Computed values

PET-OMAD-S (machine-learned potential) gives Ba2Sb3AsP2 (space group P1, no. 1) a shear modulus (Hill average) of 18.17 GPa, a Young's modulus (Hill average) of 46.55 GPa, a highest zone-centre vibration of the computed cell of 416.9 cm⁻¹, an energy of mixing from BaAs2P and BaSb2P in the C2/m structure of 8.992 meV/atom, a Poisson's ratio (Hill average) of 0.281 and a longitudinal speed of sound in a polycrystal of 3.322 km/s.
PET-MAD-S 1.6 (machine-learned potential) gives ZnCd2Te3 (space group C2, no. 5) a shear modulus (Hill average) of 16.36 GPa, a Young's modulus (Hill average) of 43.28 GPa, a Poisson's ratio (Hill average) of 0.323, a longitudinal speed of sound in a polycrystal of 3.320 km/s, a transverse speed of sound in a polycrystal of 1.697 km/s and an elastic Debye temperature of 176.8 K.
PET-MAD-S 1.6 (machine-learned potential) gives AlGa2Pd4Ca (space group R-3m, no. 166) a shear modulus (Hill average) of 34.84 GPa, a Young's modulus (Hill average) of 92.09 GPa, an elastic constant C11 of 179.2 GPa, an elastic constant C12 of 93.91 GPa, an elastic constant C13 of 57.10 GPa and an elastic constant C33 of 83.43 GPa.
SevenNet-l3i5 (machine-learned potential) predicts that NiCo2Pt12 (space group I4/m, no. 87) has a shear modulus (Hill average) of 75.74 GPa, a Young's modulus (Hill average) of 206.9 GPa, an elastic constant C11 of 340.3 GPa, an elastic constant C12 of 202.6 GPa, an elastic constant C13 of 230.0 GPa and an elastic constant C33 of 310.1 GPa.
MACE-MPA-0 (machine-learned potential) predicts that Ir8V (space group I4/mmm, no. 139) has a shear modulus (Hill average) of 209.9 GPa, a Young's modulus (Hill average) of 534.9 GPa, an elastic constant C11 of 676.8 GPa, an elastic constant C12 of 222.7 GPa, an elastic constant C13 of 282.2 GPa and an elastic constant C33 of 626.0 GPa.
EAM (force field) predicts that Ni3Co (space group R-3m, no. 166) has a shear modulus (Hill average) of 79.71 GPa, a Young's modulus (Hill average) of 208.4 GPa, an elastic constant C11 of 238.6 GPa, an elastic constant C12 of 151.0 GPa, an elastic constant C44 of 119.0 GPa and a Poisson's ratio (Hill average) of 0.307.
PET-OMAD-S+D3(BJ) (machine-learned potential) predicts that Bi3SbS2Te4 (space group Pm, no. 6) has a shear modulus (Hill average) of 21.88 GPa, a Young's modulus (Hill average) of 56.38 GPa and a Poisson's ratio (Hill average) of 0.288.
PET-OMat-S (machine-learned potential) predicts that Zn4CdSe2Te3 (space group R3m, no. 160) has a shear modulus (Hill average) of 18.78 GPa, a Young's modulus (Hill average) of 49.24 GPa, an elastic constant C11 of 72.21 GPa, an elastic constant C12 of 28.78 GPa, an elastic constant C13 of 26.13 GPa and an elastic constant C33 of 85.38 GPa.
MACE-MPA-0 (machine-learned potential) predicts that Sn3HfZn4O12 (space group P-1, no. 2) has a shear modulus (Hill average) of 80.75 GPa, a Young's modulus (Hill average) of 210.0 GPa, a highest zone-centre vibration of the computed cell of 703.2 cm⁻¹, a Poisson's ratio (Hill average) of 0.300, a longitudinal speed of sound in a polycrystal of 6.295 km/s and a transverse speed of sound in a polycrystal of 3.362 km/s.
Stillinger-Weber (force field) gives Hg2Zn3Se2Te3 (space group Imm2, no. 44) a shear modulus (Hill average) of 21.56 GPa, a Young's modulus (Hill average) of 57.53 GPa, a highest zone-centre vibration of the computed cell of 313.9 cm⁻¹, an energy of mixing from Zn5Se2Te3 and Hg5Se2Te3 in the Imm2 structure of 8.434 meV/atom, a Poisson's ratio (Hill average) of 0.334 and a longitudinal speed of sound in a polycrystal of 3.578 km/s.
SevenNet-l3i5 (machine-learned potential) predicts that CrMgRbCsH6 (space group P3m1, no. 156) has a shear modulus (Hill average) of 9.74 GPa, a Young's modulus (Hill average) of 23.76 GPa, a highest zone-centre vibration of the computed cell of 1574 cm⁻¹, an energy of mixing from Cs2MgCrH6 and Rb2MgCrH6 in the P-3m1 structure of 1.619 meV/atom, a Poisson's ratio (Hill average) of 0.220 and a longitudinal speed of sound in a polycrystal of 3.068 km/s.
PBEsol gives SnPb4SSe4 (space group C2/m, no. 12) a shear modulus (Hill average) of 30.42 GPa, a Young's modulus (Hill average) of 77.06 GPa, a Poisson's ratio (Hill average) of 0.267, a longitudinal speed of sound in a polycrystal of 3.490 km/s, a transverse speed of sound in a polycrystal of 1.968 km/s and an elastic Debye temperature of 216.2 K.
MACE-MPA-0 (machine-learned potential) predicts that Pt6MoCr (space group P-6m2, no. 187) has a shear modulus (Hill average) of 91.55 GPa, a Young's modulus (Hill average) of 243.6 GPa, a highest zone-centre vibration of the computed cell of 179.3 cm⁻¹, an energy of mixing from MoPt3 and CrPt3 in the P63/mmc structure of 13.58 meV/atom, a Poisson's ratio (Hill average) of 0.331 and a longitudinal speed of sound in a polycrystal of 4.473 km/s.
MACE-MPA-0 (machine-learned potential) predicts that Ni6Pt6TiHf3 (space group Fmm2, no. 42) has a shear modulus (Hill average) of 105.8 GPa, a Young's modulus (Hill average) of 273.0 GPa, a highest zone-centre vibration of the computed cell of 223.9 cm⁻¹, an energy of mixing from Ti2Pt3Ni3 and Hf2Pt3Ni3 in the Pmmm structure of 6.687 meV/atom, a Poisson's ratio (Hill average) of 0.290 and a longitudinal speed of sound in a polycrystal of 4.866 km/s.
LDA gives Mg8SiSn3 (space group Pm-3m) a shear modulus (Hill average) of 29.71 GPa, a Young's modulus (Hill average) of 74.10 GPa, an elastic constant C11 of 83.18 GPa, an elastic constant C12 of 31.59 GPa, an elastic constant C44 of 32.66 GPa and a Poisson's ratio (Hill average) of 0.247.
PET-OMat-S (machine-learned potential) gives CoFe2Rh6Ti3 (space group C2/m, no. 12) a shear modulus (Hill average) of 84.95 GPa, a Young's modulus (Hill average) of 214.9 GPa, a highest zone-centre vibration of the computed cell of 252.5 cm⁻¹, an energy of mixing from TiRh2Co and TiRh2Fe in the P4/mmm structure of 1.984 meV/atom, a Poisson's ratio (Hill average) of 0.265 and a longitudinal speed of sound in a polycrystal of 5.314 km/s.
MACE-MPA-0 (machine-learned potential) gives Ru4Mn4Ti4Zr3Hf (space group P-43m, no. 215) a shear modulus (Hill average) of 73.58 GPa, a Young's modulus (Hill average) of 192.4 GPa, a highest zone-centre vibration of the computed cell of 267.1 cm⁻¹, an energy of mixing from ZrTiMnRu and HfTiMnRu in the F-43m structure of 0.019 meV/atom, a Poisson's ratio (Hill average) of 0.308 and a longitudinal speed of sound in a polycrystal of 5.605 km/s.
PET-MAD-S 1.6+D3(BJ) (machine-learned potential) predicts that GaInAl2Te2Se2 (space group Pm, no. 6) has a shear modulus (Hill average) of 16.35 GPa, a Young's modulus (Hill average) of 40.82 GPa, a highest zone-centre vibration of the computed cell of 382.0 cm⁻¹, an energy of mixing from In3GaTe2Se2 and Al3GaTe2Se2 in the R3m structure of -6.456 meV/atom and a Poisson's ratio (Hill average) of 0.248.
PET-OMAD-S (machine-learned potential) gives Zr5In3 (space group Cmmm) a shear modulus (Hill average) of 42.65 GPa, a Young's modulus (Hill average) of 111.3 GPa and a Poisson's ratio (Hill average) of 0.304.
r²SCAN gives Cd2Ag3Au4 (space group C2/m, no. 12) a shear modulus (Hill average) of 30.21 GPa, a Young's modulus (Hill average) of 83.46 GPa, a Poisson's ratio (Hill average) of 0.381, a longitudinal speed of sound in a polycrystal of 3.379 km/s, a transverse speed of sound in a polycrystal of 1.481 km/s and an elastic Debye temperature of 190.3 K.
PBEsol predicts that CdPb5S6 (space group C2/m, no. 12) has a shear modulus (Hill average) of 28.23 GPa, a Young's modulus (Hill average) of 73.30 GPa, a Poisson's ratio (Hill average) of 0.298, a longitudinal speed of sound in a polycrystal of 3.617 km/s and a transverse speed of sound in a polycrystal of 1.939 km/s.
EAM (force field) gives CoZr4 (space group Ibam, no. 72) a shear modulus (Hill average) of 28.19 GPa, a Young's modulus (Hill average) of 77.95 GPa, a Poisson's ratio (Hill average) of 0.383, a longitudinal speed of sound in a polycrystal of 4.632 km/s, a transverse speed of sound in a polycrystal of 2.018 km/s and an elastic Debye temperature of 248.6 K.
PET-MAD-S 1.6 (machine-learned potential) predicts that Rh3HfGe2 (space group P63/mmc, no. 194) has a shear modulus (Hill average) of 68.10 GPa, a Young's modulus (Hill average) of 181.6 GPa, an elastic constant C11 of 282.3 GPa, an elastic constant C12 of 172.7 GPa, an elastic constant C13 of 113.4 GPa and an elastic constant C33 of 276.9 GPa.
PET-OMat-S (machine-learned potential) gives Ga3La (space group C2/m, no. 12) a shear modulus (Hill average) of 45.36 GPa, a Young's modulus (Hill average) of 110.1 GPa, a Poisson's ratio (Hill average) of 0.213, a longitudinal speed of sound in a polycrystal of 4.354 km/s, a transverse speed of sound in a polycrystal of 2.628 km/s and an elastic Debye temperature of 308.7 K.